Calculated properties

reaction Co(tmeda)Cl2* → Co(tmeda)Cl* + Cl* on Si-terminated CoSi2(111) precovered with 2.7 N(CH3)2 per nm², 1.49 nm² cell, tmeda: tetramethylethylenediamine
functional: rev-vdW-DF2
remark: this method missed its lab check on clean surfaces' barriers; only an estimate, as no saddle converged
energy of the transition state relative to the gas-phase reactant: -1.64 eV

clean ZrN(100), etch step *Zr + *NH2 + HF(g) → *Zr-F + NH3(g) (HF turning NH2 into NH3; once the site has reacted with 2 HF), surface unit cell of 1.36 nm²
functional: r²SCAN+rVV10
Bader charge of the reacting N atom at the transition state: -1.40 e
Bader charge of the reacting F atom at the transition state: -0.78 e
Bader charge of the reacting H atom at the transition state: 0.73 e

amorphous ternary oxide containing indium and zinc in a mole ratio of 1 to 2, O atom (bonded to 2 In and 2 Zn; 3.80 Å from the defect) at interstitial H (charge -1; as a hydroxyl; nearest metals Zn at 2.2 Å, Zn at 2.4 Å, Zn at 2.5 Å, In at 2.7 Å and In at 2.7 Å)
functional: DFT (r2SCAN)
remark: not checked against measurements; a learned potential made the glass; metals trap two of the electrons, and in HSE06 such forms are almost never as stable as charge +1; includes a lasting rearrangement of the glass; without the cell's charged background, about 0.2 eV higher per unit of positive charge; with the core hole its sign may differ
initial-state O 1s binding-energy shift (relative to its element's mean in the defect-free film): -0.09 eV
initial-state O 1s binding-energy shift (relative to the same atom without the defect): -0.03 eV

a bilayer of GaSe-type Ga2SSe (Se-Ga-Ga-S from the bottom) on SnS2 midway between AbC AbbA and AbC BccB stacking, sites lettered from the bottom, anions in capitals, strained to a common lattice
functional: optB86b-vdW
remark: not checked against measurements
electrostatic potential step (vacuum above minus below): -163.1 mV

In4 cluster adsorbed on clean TaC(100), adsorbed without reacting with the surface
functional: DFT-PBEsol
remark: the same calculation in r2SCAN+rVV10 missed its lab check
energy of the heaped or upright form less the flat-lying form: 1.16 eV

ferroelectric orthorhombic HfO2, N–N defect pair (NO–NO), charge +1, spin 1/2, on the O site with 3 Hf at a mean 2.10 Å and the O site with 3 Hf at a mean 2.10 Å, about C1 symmetry, nucleus: Hf with 6 O at 2.10 to 2.31 Å and 1 N at 2.17 Å, 3.04 Å from the atom with the most spin
functional: DD-PBE0 on HSE06 geometries
remark: the electron may be partly the host's own; the isotropic part lacks core polarization
isotropic ¹⁷⁷Hf hyperfine coupling a: 84.1 MHz
axial ¹⁷⁷Hf hyperfine coupling b (A∥ = a + 2b): 6.95 MHz

the gas-phase dissociative electron attachment e⁻ + Ti(OMe)4(SMe2) → Ti(OMe)4⁻ + Me2S
functional: B2GP-PLYP-D3(BJ)//ωB97X-D3(BJ)
remark: not checked against measurements
thermochemical threshold energy at 0 K: 0.23 eV

aqueous Si(NH2)2(OH)-OSiH3 + H3PO4 + H3O⁺ reaction (Si–O cleavage, silicon oxynitride cluster model), microsolvated by 3 additional H2O, c(preassociated etchant) = 1 mol/L, associative path
functional: ωB97M-V/C-PCM//B3LYP-D4
remark: this method missed its lab check
Gibbs energy of the third intermediate relative to the separated reactants (adduct, 25 °C): -13.3 kJ/mol
Gibbs energy of the fourth intermediate relative to the separated reactants (adduct, 25 °C): -78.8 kJ/mol
Gibbs energy of the fifth transition state relative to the separated reactants (Si-O forms, 25 °C): -53.9 kJ/mol
Gibbs energy of the fifth intermediate relative to the separated reactants (adduct, 25 °C): -78.6 kJ/mol
Gibbs energy of the sixth intermediate relative to the separated reactants (adduct, 25 °C): -81.0 kJ/mol
Gibbs energy of the seventh intermediate relative to the separated reactants (adduct, 25 °C): -64.3 kJ/mol

adsorbed Ru(acac)2(CO)2 → adsorbed Ru(CH3C(O)CHC(CH2)O)(acac)(CO)2 + adsorbed H on Ru(0001) pre-covered by NH at 5.7 nm⁻², 1.59 nm² cell, acac: acetylacetonate
functional: RPBE//rev-vdW-DF2
remark: the reactant is unbound in this method, so this means little
activation barrier from the adsorbed reactant: 0.32 eV

clean Si(100)-p(2×2) surface with asymmetric dimers, C atom (in C4H12NSi; bonded to 3 H and C; one of 2 alike) of reacted SiH2(NEt2)2 (split into C4H12NSi (on Si) and C4H10N (on Si)), adsorbed at an areal density of 0.42/nm²
functional: r²SCAN on r²SCAN+rVV10 geometries
remark: other products may be lower
Bader charge of C (ground state): 0.05 e
Bader charge of C (with the core hole, counting its charge): -1.13 e
adsorbate's gain of Bader electrons with the core hole (which overstates the charge transfer): 0.23
range of the initial-state C 1s shifts over the like atoms (highest less lowest): 0.20 eV

bare Cu(111), surface Cu atom (bonded to 9 Cu, and to N of the adsorbate; 0.2 Å above the adsorbate-free surface's top heavy atom; one of 2 alike) beside intact adsorbed Sn(NMe2)4, coverage 0.67 per nm²
functional: r²SCAN+rVV10
remark: partly dissociated, with a bond stretched by over 18%; at best metastable, as a reacted form is lower
shortest bond length Cu-Cu: 2.51 Å
longest bond length Cu-Cu: 2.66 Å
bond length Cu-N (to the adsorbate): 2.01 Å

reaction cyclo[C(CH2)CCHCHCH]* → cyclo[C(CH)CCHCHCH]* + H* on Si-terminated PtSi(011) (axes b < a < c) precovered with 15.8 Si per nm², 1.58 nm² surface supercell
functional: harmonic transition-state theory on r²SCAN+rVV10//rev-vdW-DF2
remark: the same calculation in rev-vdW-DF2 missed its lab check on clean surfaces' barriers; the surface itself rearranges; the layer rearranges into a higher form than its reference, and a lower one may exist; the search may have missed a lower arrangement of the layer
log10 of the forward rate constant in s⁻¹ (200 °C): -1.1
log10 of the forward rate constant in s⁻¹ (300 °C): 1.3
log10 of the forward rate constant in s⁻¹ (400 °C): 3.1

substitutional V on the W site in amorphous W50Si20N30, unweighted average over sites
functional: RPBE on r²SCAN geometries
remark: not checked against measurements; a learned potential made the glass; other atoms move most in some hops; sites were chosen for an easy hop of the host's atom
barrier to hop into a neighbouring W vacancy: 1.13 eV

(0001) face of β-Si3N4 bearing 6.0 NH2 and 6.0 NH per 100 Å², reaction N-H* + Si(NCO)4 → N-Si(NCO)3* + HNCO (first ligand exchange), 1.50 nm² surface cell
functional: RPBE//r²SCAN+rVV10
remark: not checked against measurements
adsorption energy before reaction (negative if bound): 1.00 eV
reaction energy (from the separated reactants to the separated products): 0.34 eV
reaction energy (from the separated reactants to the adsorbed products, before desorption): 0.50 eV
desorption energy of the gaseous product: -0.17 eV

ZrC (space group No. 225), Nb diffusion via vacancies, Zr-substitutional, in a pair with V_Zr, rich limits at Δμ_i = 0 or zero vacancy formation energy, whichever is reached first, without other compounds
functional: DFT (r2SCAN)
remark: this method missed its lab check; a lower path may be missing; may be too low, as another hop didn't converge; diffusion in real samples may be far faster
activation energy of diffusion with equilibrium vacancies (Zr-rich): 12.51 eV
activation energy of diffusion with equilibrium vacancies (C-rich): 11.37 eV

Ir growth on Ir(111) by thermal ALD with sequential exposures to Ir(hexafluoroacetylacetonate)(CO)2 and N2O, doses: 10 Pa for 2 s then 100 Pa for 10 s, with 5 s purges, hfac: hexafluoroacetylacetonate
functional: a mean-field microkinetic model on rev-vdW-DF2 (worse than guessing on published processes)
remark: this model missed its lab check; the model has no sink for the precursor's carbon, so any that stays limits growth; no growth of Ir, with solid C favoured; that may be false, as this functional puts deposition too far uphill
net Ir growth per cycle (100 °C): 0.00 atoms/nm²
net Ir growth per cycle (200 °C): 0.087 atoms/nm²

Fe_3 adsorbed on 4H-SiC(0001) precovered with 1 ML of H (one atop each topmost Si), putative ground state, reactive adsorption included
functional: rev-vdW-DF2
remark: the same calculation in r2SCAN+rVV10 missed its lab check; it reacts with the surface, and a lower structure may well be missing
binding energy per atom against isolated adatoms (positive if bound): 0.63 eV
energy per atom relative to the bulk metal: 2.33 eV
binding energy per atom against free atoms (positive if bound): 2.70 eV

bare Ag(111) surface, band of the rock of CH3 bonded to N (the highest in wavenumber of 3 such; one mode per cell) at the reacting site after the step SiMe3(NMe2) → SiMe3* + NMe2*, 1.2 nm² supercell
functional: DFT-PBEsol
remark: such values missed their lab check in r2SCAN+rVV10; the product may have lower forms
harmonic wavenumber: 1153 cm-1

interstitial oxygen near the interface between amorphous La2O3 and the underlying amorphous SiO2, host a-La2O3, depth from interface 1: 1.8 Å, bonded neighbors: 4 La at q = +2, 4 La at q = -2
functional: TASK
remark: one site in one model; a metastable level in HSE06; the defect moves or rebonds away from this site; not converged with the cell's size; the same calculation in HSE06 missed its lab check
transition level above valence band of amorphous La2O3 (+1/0): 0.19 eV

amorphous In-Ga-Zn oxide (In:Ga:Zn = 2:1:3), O atom (bonded to 4 In; 2.80 Å from the defect) at interstitial H (charge +1; as a hydroxyl; nearest metals Zn at 2.4 Å, In at 2.7 Å, In at 2.7 Å, Zn at 2.9 Å and Zn at 3.0 Å)
functional: HSE06 on r²SCAN geometries
remark: such values missed their lab check; a learned potential made the glass; the sign means little, as η is near 1
quadrupole coupling C_Q of ¹⁷O: -3.62 MHz

a-SiO2 (4.1 OH/nm²), band of the N-C stretch of CH2 bonded to C and N (mixed with the N-C stretch of CH3 bonded to N; 2 modes per cell) at the reacting site after the step O-H* + O-Hf(NEtMe)3* → (O)2Hf(NEtMe)2* + HNEtMe (earlier: Hf(NEtMe)4 binds at O-H and loses NEtMe as HNEtMe), 1.5 nm² supercell
functional: rev-vdW-DF2
remark: such values missed their lab check in r2SCAN+rVV10; one small patch, and a learned potential made the glass; the product may have lower forms
harmonic wavenumber (intensity-weighted mean): 1140 cm-1

the gas-phase protolysis WCl5 + PH3 → W(PH2)Cl4 + HCl
functional: CCSD(T)//ωB97X-D3(BJ)
remark: the same calculation in ωB97M-V missed its lab check on activation energies; strong spin-orbit coupling is left out; its basis overbinds saddles with such heavy atoms, so the barrier is probably too low
activation enthalpy at 298 K (from separated reactants, doublet path): 66.5 kJ/mol

fivefold site of ScF3(100), ligand transfer F* + Si(CH3)3(NMe2) → NMe2* + SiF(CH3)3, which hands NMe2 to a top Sc atom (originally bonded to 5 F), surface unit cell of 1.62 nm²
functional: RPBE//r²SCAN+rVV10
remark: r2SCAN+rVV10 missed its lab check on barriers
activation barrier (from the adsorbed state): 1.95 eV
transition-state energy (relative to the separated reactants): 2.06 eV
reverse barrier (from the adsorbed products): 1.30 eV

amorphous ternary oxide containing gallium and zinc in a mole ratio of 1 to 5, Zn atom (neighbours O at 1.87, 1.94 and 1.95 Å; nearest metal Zn at 2.79 Å; 2.41 Å from the defect) at an O vacancy (charge +2; the missing O was bonded to 4 Zn; nearest metals Zn at 2.1 Å, Zn at 2.4 Å, Zn at 2.5 Å, Zn at 2.5 Å and Zn at 3.0 Å)
functional: r²SCAN ΔSCF
remark: not checked against measurements; a learned potential made the glass; without the cell's charged background, about 0.2 eV higher per unit of positive charge
core-level Zn 2p binding-energy shift (relative to its element's mean in the defect-free film): 1.08 eV

a-InGaZnO4 model prepared by cooling at 3 K/ps, O atom (bonded to 1 In, 1 Ga and 1 Zn; 3.29 Å from the defect) at an O vacancy (charge 0; the missing O was bonded to 1 In, 1 Ga and 1 Zn; nearest metals Ga at 1.6 Å, Zn at 1.6 Å, In at 1.9 Å, Ga at 3.5 Å and Ga at 3.6 Å)
functional: DFT (r2SCAN)
remark: not checked against measurements; a learned potential made the glass; with the core hole its sign may differ
initial-state O 1s binding-energy shift (relative to its element's mean in the defect-free film): -0.29 eV
initial-state O 1s binding-energy shift (relative to the same atom without the defect): 0.10 eV

amorphous Ga-Zn oxide (Ga:Zn = 5:1), Ga atom (bonded to 4 O; 2.98 Å from the defect) at an O vacancy (charge +2; the missing O was bonded to 3 Ga; nearest metals Ga at 1.9 Å, Ga at 2.6 Å, Ga at 2.8 Å, Ga at 3.0 Å and Ga at 3.0 Å)
functional: HSE06 on r²SCAN geometries
remark: such values missed their lab check; a learned potential made the glass; includes a lasting rearrangement of the glass
quadrupole coupling C_Q of ⁷¹Ga: 19.2 MHz

Al6Re (space group No. 63), Re excess of 0.2 at.%
functional: r²SCAN + dilute-defect thermodynamics
remark: this method missed its lab check on diffusion in compounds; a lower path may exist; may not be converged with the cell's size
effective activation energy at 300 °C of diffusion by the Re vacancy, formation plus migration (along c): 7.08 eV

cobalt–ligand bond scission Co(CH3CH(CH2)NC(CH3)NCH(CH3)CH3)* → Co* + CH3CH(CH2)NC(CH3)NCH(CH3)CH3* on Al/Co-terminated CoAl(110)
functional: optB88-vdW//rev-vdW-DF2
remark: the same calculation in rev-vdW-DF2 missed its lab check; the program warned about an electronic state; the barrier may be far too high, as the path may not begin at the reactant's lowest pose
activation barrier from the adsorbed reactant: 0.80 eV

vapor-phase ligand metathesis of IrCl(CO)3 with Al(C2H5)3 giving Ir(C2H5)(CO)3 and Al(C2H5)2Cl
functional: ωB97M-V//ωB97X-D3(BJ)
Eckart tunneling factor at the highest transition state (100 °C): 1
Eckart tunneling factor at the highest transition state (200 °C): 1
Eckart tunneling factor at the highest transition state (300 °C): 1
Eckart tunneling factor at the highest transition state (400 °C): 1

ZnTe (F-43m) with As on 6.25% of the Te sites (1.1×10²¹ cm⁻³), periodic array of neutral dopants, at the undoped r2SCAN+rVV10 lattice, no spin-orbit coupling
functional: TASK on r²SCAN geometries
remark: not checked against measurements
Fermi level below the valence band edge (undoped host with as many holes in rigid bands): 0.258 eV
density of states at the Fermi level (undoped host with as many holes in rigid bands): 6.8e+21 per eV per cm³

HfO2 (orthorhombic, (100) orientation) on SiO2 (amorphous), O atom (bonded to 1 Si at 1.60 Å and 1 Hf at 2.06 Å with an angle of 103°; 2.6 Å from the defect's centre; 0.9 Å into the amorphous SiO2 from the interface) at interstitial H (charge -1; 1.1 Å into the orthorhombic HfO2 from the interface) in a stack
functional: PBEsol ΔSCF on HSE06 geometries
remark: atoms' shifts narrowly missed their lab check; one small model of the interface
core-level O 1s binding-energy shift (relative to the same atom without the defect): -0.23 eV
initial-state part of the O 1s shift (relative to the same atom without the defect): -0.17 eV
final-state (screening) part of the O 1s shift (relative to the same atom without the defect): -0.06 eV

amorphous ternary oxide containing indium and zinc in a mole ratio of 1 to 1, O atom (bonded to 4 In; 2.61 Å from the defect) at interstitial H (charge +1; as a hydroxyl; nearest metals Zn at 2.5 Å, Zn at 2.6 Å, Zn at 2.6 Å, In at 2.6 Å and In at 2.8 Å)
functional: DFT (r2SCAN)
remark: such values missed their lab check; a learned potential made the glass
quadrupole coupling C_Q of ¹⁷O: 2.44 MHz
field-gradient asymmetry η: 0.08